Calculated properties

At the harmonic transition-state theory on optB88-vdW//rev-vdW-DF2 level, Si$_2$H$_6$* + F* → SiH$_3$SiH$_2$* + HF* on the Si-terminated PtSi(011) surface (b < a < c) (remark: the same calculation in rev-vdW-DF2 missed its lab check on barriers; only an estimate, as no saddle converged) shows a log10 of the forward reaction rate per site in s⁻¹ at unit coverages and 200 °C of -0.8, a log10 of the forward reaction rate per site in s⁻¹ at unit coverages and 300 °C of 1.5, a log10 of the forward reaction rate per site in s⁻¹ at unit coverages and 400 °C of 3.0 and a 300 °C reverse rate constant per site at unit coverages, log10(k/s⁻¹) of 9.2.
At the harmonic transition-state theory on optB88-vdW//rev-vdW-DF2 level, the elementary step CH$_3$OH* + O* → CH$_3$O* + OH* on Ru(10$\bar{1}$1) (remark: the same calculation in rev-vdW-DF2 missed its lab check on barriers) shows a log10 of the forward reaction rate per site in s⁻¹ at unit coverages and 200 °C of 10.3, a log10 of the forward reaction rate per site in s⁻¹ at unit coverages and 300 °C of 10.6, a log10 of the forward reaction rate per site in s⁻¹ at unit coverages and 400 °C of 10.8 and a 300 °C reverse rate constant per site at unit coverages, log10(k/s⁻¹) of 8.0.
At the harmonic transition-state theory on r2SCAN+rVV10//rev-vdW-DF2 level, the SiO* → O* + Si* step on silicon-terminated TaSi$_2$(10$\bar{1}$2) (remark: the same calculation in rev-vdW-DF2 missed its lab check on barriers) shows a log10 of the rate constant of the forward reaction in s⁻¹ at 200 °C of 7.8, a log10 of the rate constant of the forward reaction in s⁻¹ at 300 °C of 8.7, a log10 of the rate constant of the forward reaction in s⁻¹ at 400 °C of 9.3 and a log10 of the reaction probability per gas-surface collision at 300 °C of 0.0.
According to harmonic transition-state theory on r2SCAN+rVV10//rev-vdW-DF2, the reaction AlH2(hfac)* → AlH(hfac)* + H* on Rh(111) (hfac: hexafluoroacetylacetonate) (remark: the same calculation in rev-vdW-DF2 missed its lab check on barriers; the barrier may be too low, as DFT didn't follow the whole path; the slab's lower magnetic state isn't used) has a log10 of the rate constant of the forward reaction in s⁻¹ at 200 °C of 13.0, a log10 of the rate constant of the forward reaction in s⁻¹ at 300 °C of 13.0, a log10 of the rate constant of the forward reaction in s⁻¹ at 400 °C of 13.0, a 300 °C reverse rate constant per site at unit coverages, log10(k/s⁻¹) of 6.1 and a log10 of the reaction probability per gas-surface collision at 300 °C of 0.0.
At the harmonic transition-state theory on r2SCAN+rVV10//rev-vdW-DF2 level, the reaction H2* → 2 H* on Si-terminated CoSi2(111) precovered with 16.1 Si per nm² (1.12 nm² cell) (remark: the same calculation in rev-vdW-DF2 missed its lab check on clean surfaces' barriers) shows a log10 of the rate constant of the forward reaction in s⁻¹ at 200 °C of 3.5, a log10 of the rate constant of the forward reaction in s⁻¹ at 300 °C of 4.5, a log10 of the rate constant of the forward reaction in s⁻¹ at 400 °C of 5.1, a 300 °C reverse rate constant per site at unit coverages, log10(k/s⁻¹) of -0.5 and a log10 of the reaction probability per gas-surface collision at 300 °C of -6.7.
At the harmonic transition-state theory on rev-vdW-DF2 level, the reaction TiF* → Ti* + F* on Si/Ti-terminated Ti5Si3(0001) (remark: this method missed its lab check on barriers) shows a log10 of the rate constant of the forward reaction in s⁻¹ at 200 °C of 5.1, a log10 of the rate constant of the forward reaction in s⁻¹ at 300 °C of 6.5 and a log10 of the rate constant of the forward reaction in s⁻¹ at 400 °C of 7.4.
At the harmonic transition-state theory on rev-vdW-DF2 level, the reaction AlCpCl2* → AlCl2* + (Cp)* on Al-terminated RuAl(100) (remark: this method missed its lab check on barriers; the saddle has no imaginary mode on a rigid slab; close to its periodic image, so may depend on the cell's size; the saddle is mainly another motion than the bond's breaking) shows a log10 of the rate constant of the forward reaction in s⁻¹ at 200 °C of 4.8, a log10 of the rate constant of the forward reaction in s⁻¹ at 300 °C of 6.0, a log10 of the rate constant of the forward reaction in s⁻¹ at 400 °C of 6.8, a 300 °C reverse rate constant per site at unit coverages, log10(k/s⁻¹) of 8.4 and a log10 of the reaction probability per gas-surface collision at 300 °C of 0.0.
According to harmonic transition-state theory on rev-vdW-DF2, nitrogen transfer from adsorbed CH$_2$N to the Si-terminated (10$\bar{1}$1) surface of hexagonal MoSi$_2$ to form adsorbed CH$_2$ (remark: this method missed its lab check on barriers) has a log10 of the rate constant of the forward reaction in s⁻¹ at 200 °C of 3.7, a log10 of the rate constant of the forward reaction in s⁻¹ at 300 °C of 5.4, a log10 of the rate constant of the forward reaction in s⁻¹ at 400 °C of 6.6 and a 300 °C reverse rate constant per site at unit coverages, log10(k/s⁻¹) of 3.5.
According to harmonic transition-state theory on r2SCAN+rVV10//rev-vdW-DF2, NH$_3$* + Br* → NH$_2$* + HBr* on Mo(110) predosed to 3.6 Br per nm² (1.12 nm² cell) (remark: the same calculation in rev-vdW-DF2 missed its lab check on clean surfaces' barriers) has a log10 of the forward reaction rate per site in s⁻¹ at unit coverages and 200 °C of -6.5, a log10 of the forward reaction rate per site in s⁻¹ at unit coverages and 300 °C of -3.2, a log10 of the forward reaction rate per site in s⁻¹ at unit coverages and 400 °C of -0.9 and a 300 °C reverse rate constant per site at unit coverages, log10(k/s⁻¹) of 10.3.
At the harmonic transition-state theory on RPBE//rev-vdW-DF2 level, the reaction cyclo[CH(SiCl)CHCHCHCH]* → cyclo[CH(Si)CHCHCHCH]* + Cl* on Si/Ti-terminated C54-TiSi2(131) (axes a < b < c) (remark: the barrier may be too low, as DFT didn't follow the whole path) shows a log10 of the rate constant of the forward reaction in s⁻¹ at 200 °C of 8.8, a log10 of the rate constant of the forward reaction in s⁻¹ at 300 °C of 9.5, a log10 of the rate constant of the forward reaction in s⁻¹ at 400 °C of 9.9 and a 300 °C reverse rate constant per site at unit coverages, log10(k/s⁻¹) of -3.3.
According to harmonic transition-state theory on RPBE//rev-vdW-DF2, Al(CH$_3$)$_2$* + WO$_2$Cl$_2$* → Al(CH$_3$)$_2$Cl* + WO$_2$Cl* on W(110) (remark: a pose with a barely broken bond is lower; only an estimate, as no saddle converged) has a log10 of the forward reaction rate per site in s⁻¹ at unit coverages and 200 °C of 10.4, a log10 of the forward reaction rate per site in s⁻¹ at unit coverages and 300 °C of 10.7 and a log10 of the forward reaction rate per site in s⁻¹ at unit coverages and 400 °C of 10.9.
According to harmonic transition-state theory on optB88-vdW//rev-vdW-DF2, the reaction Ti(C2H5)CpCl2* + H* → TiCpCl2* + C2H6* on Al-terminated Al3Ti(110) (remark: the same calculation in rev-vdW-DF2 missed its lab check on barriers; a bond is so stretched that an adsorbate may be little more than its pieces; the barrier may be far too high, as the path may not begin at the reactant's lowest pose; the path may not begin at the reactant's pose) has a log10 of the forward reaction rate per site in s⁻¹ at unit coverages and 200 °C of 3.0, a log10 of the forward reaction rate per site in s⁻¹ at unit coverages and 300 °C of 4.7 and a log10 of the forward reaction rate per site in s⁻¹ at unit coverages and 400 °C of 6.0.
At the harmonic transition-state theory on rev-vdW-DF2 level, the reaction CCCC(CF)O* → CCCC(C)O* + F* on Al-terminated θ-CuAl2(001) (remark: this method missed its lab check on barriers; the surface itself rearranges) shows a log10 of the rate constant of the forward reaction in s⁻¹ at 200 °C of 12.9, a log10 of the rate constant of the forward reaction in s⁻¹ at 300 °C of 13.0, a log10 of the rate constant of the forward reaction in s⁻¹ at 400 °C of 13.1 and a 300 °C reverse rate constant per site at unit coverages, log10(k/s⁻¹) of -6.3.
According to harmonic transition-state theory on optB88-vdW//rev-vdW-DF2, the dissociation of adsorbed CH$_3$CHCHC(CH$_3$)O into adsorbed CH$_3$CCHC(CH$_3$)O and H on the Al/Rh-terminated RhAl(110) surface (remark: the same calculation in rev-vdW-DF2 missed its lab check on barriers) has a log10 of the rate constant of the forward reaction in s⁻¹ at 200 °C of 4.9, a log10 of the rate constant of the forward reaction in s⁻¹ at 300 °C of 6.4, a log10 of the rate constant of the forward reaction in s⁻¹ at 400 °C of 7.5, a 300 °C reverse rate constant per site at unit coverages, log10(k/s⁻¹) of 7.9 and a log10 of the reaction probability per gas-surface collision at 300 °C of 0.0.
At the harmonic transition-state theory on optB88-vdW//rev-vdW-DF2 level, the reaction dmap* → CH3N(CH3)CH2C(CH3)O* + H* on Ni/Si-terminated NiSi(111) (dmap: 1-dimethylamino-2-propoxide) (remark: the same calculation in rev-vdW-DF2 missed its lab check on barriers) shows a log10 of the rate constant of the forward reaction in s⁻¹ at 200 °C of -1.9, a log10 of the rate constant of the forward reaction in s⁻¹ at 300 °C of 0.6, a log10 of the rate constant of the forward reaction in s⁻¹ at 400 °C of 2.5 and a 300 °C reverse rate constant per site at unit coverages, log10(k/s⁻¹) of -2.2.
At the harmonic transition-state theory on r2SCAN+rVV10//rev-vdW-DF2 level, the decomposition CH$_3$N(CH$_3$)CH$_2$C(CH$_3$)O* → CH$_3$N(CH$_3$)CH$_2$C(CH$_2$)O* + H* over Ni-terminated δ-Ni$_2$Si(100), indexed with b < a < c (remark: the same calculation in rev-vdW-DF2 missed its lab check on barriers) shows a log10 of the rate constant of the forward reaction in s⁻¹ at 200 °C of 9.5, a log10 of the rate constant of the forward reaction in s⁻¹ at 300 °C of 9.9, a log10 of the rate constant of the forward reaction in s⁻¹ at 400 °C of 10.3, a 300 °C reverse rate constant per site at unit coverages, log10(k/s⁻¹) of 8.0 and a log10 of the reaction probability per gas-surface collision at 300 °C of 0.0.
According to harmonic transition-state theory on r2SCAN+rVV10//rev-vdW-DF2, the reaction Al(CH3CH(CH2)CH3)* → Al* + CH3CH(CH2)CH3* on Al/Sc-terminated Al3Sc(111) precovered with 13.8 Al per nm² (1.16 nm² cell) (remark: the same calculation in rev-vdW-DF2 missed its lab check on clean surfaces' barriers) has a log10 of the rate constant of the forward reaction in s⁻¹ at 200 °C of 1.9, a log10 of the rate constant of the forward reaction in s⁻¹ at 300 °C of 3.7, a log10 of the rate constant of the forward reaction in s⁻¹ at 400 °C of 5.0 and a 300 °C reverse rate constant per site at unit coverages, log10(k/s⁻¹) of 7.8.
At the harmonic transition-state theory on RPBE//rev-vdW-DF2 level, the elementary step Rh(C$_2$H$_4$)$_2$* → Rh(C$_2$H$_4$)* + C$_2$H$_4$* on Si-terminated RhSi(011) in the MnP structure (b < a < c setting) shows a log10 of the rate constant of the forward reaction in s⁻¹ at 200 °C of 6.3, a log10 of the rate constant of the forward reaction in s⁻¹ at 300 °C of 7.6, a log10 of the rate constant of the forward reaction in s⁻¹ at 400 °C of 8.5 and a 300 °C reverse rate constant per site at unit coverages, log10(k/s⁻¹) of 5.4.
According to harmonic transition-state theory on optB88-vdW//rev-vdW-DF2, the reaction Al(iPr-amd)(C2H5)2* → Al(iPr-amd)(C2H5)* + C2H5* on Al/Co-terminated CoAl(110) (iPr-amd: N,N'-diisopropylacetamidinate) (remark: the same calculation in rev-vdW-DF2 missed its lab check on barriers; the saddle has no imaginary mode on a rigid slab) has a log10 of the rate constant of the forward reaction in s⁻¹ at 200 °C of 7.7, a log10 of the rate constant of the forward reaction in s⁻¹ at 300 °C of 8.4, a log10 of the rate constant of the forward reaction in s⁻¹ at 400 °C of 8.8, a 300 °C reverse rate constant per site at unit coverages, log10(k/s⁻¹) of 0.9 and a log10 of the reaction probability per gas-surface collision at 300 °C of -0.4.
At the harmonic transition-state theory on optB88-vdW//rev-vdW-DF2 level, the reaction Ti(N(CH3)2)3(Cp)* → Ti(cyclo[CCHCHCHCH])(N(CH3)2)3* + H* on Si-terminated TiSi(210) (axes b < c < a) (remark: the same calculation in rev-vdW-DF2 missed its lab check on barriers; the barrier may be too low, as DFT didn't follow the whole path) shows a log10 of the rate constant of the forward reaction in s⁻¹ at 200 °C of 7.9, a log10 of the rate constant of the forward reaction in s⁻¹ at 300 °C of 8.7, a log10 of the rate constant of the forward reaction in s⁻¹ at 400 °C of 9.2, a 300 °C reverse rate constant per site at unit coverages, log10(k/s⁻¹) of 0.5 and a log10 of the reaction probability per gas-surface collision at 300 °C of -0.1.
At the harmonic transition-state theory on optB88-vdW//rev-vdW-DF2 level, CHNH$_2$* dissociation into CHNH* + H* on ScSi(010) (Sc/Si termination, c < a < b setting) (remark: the same calculation in rev-vdW-DF2 missed its lab check on barriers) shows a log10 of the rate constant of the forward reaction in s⁻¹ at 200 °C of 7.0, a log10 of the rate constant of the forward reaction in s⁻¹ at 300 °C of 8.2, a log10 of the rate constant of the forward reaction in s⁻¹ at 400 °C of 9.0 and a 300 °C reverse rate constant per site at unit coverages, log10(k/s⁻¹) of -0.5.
At the harmonic transition-state theory on RPBE//rev-vdW-DF2 level, the reaction NHNH* → 2 NH* on Ir(211) shows a log10 of the rate constant of the forward reaction in s⁻¹ at 200 °C of -1.9, a log10 of the rate constant of the forward reaction in s⁻¹ at 300 °C of 0.6, a log10 of the rate constant of the forward reaction in s⁻¹ at 400 °C of 2.4, a 300 °C reverse rate constant per site at unit coverages, log10(k/s⁻¹) of -9.8 and a log10 of the reaction probability per gas-surface collision at 300 °C of 0.0.
According to harmonic transition-state theory on rev-vdW-DF2, the reaction NiCp(NO)* → Ni(Cp)* + NO* on Ni(111) (remark: this method missed its lab check on barriers) has a log10 of the rate constant of the forward reaction in s⁻¹ at 200 °C of 8.9, a log10 of the rate constant of the forward reaction in s⁻¹ at 300 °C of 9.7, a log10 of the rate constant of the forward reaction in s⁻¹ at 400 °C of 10.3, a 300 °C reverse rate constant per site at unit coverages, log10(k/s⁻¹) of 6.8 and a log10 of the reaction probability per gas-surface collision at 300 °C of 0.0.
At the harmonic transition-state theory on r2SCAN+rVV10//rev-vdW-DF2 level, the reaction TaH3(Cp)* → TaH2(Cp)* + H* on N-terminated ε-TaN(10-11) (remark: the same calculation in rev-vdW-DF2 missed its lab check on barriers) shows a log10 of the rate constant of the forward reaction in s⁻¹ at 200 °C of 7.1, a log10 of the rate constant of the forward reaction in s⁻¹ at 300 °C of 8.2, a log10 of the rate constant of the forward reaction in s⁻¹ at 400 °C of 9.1 and a 300 °C reverse rate constant per site at unit coverages, log10(k/s⁻¹) of 3.5.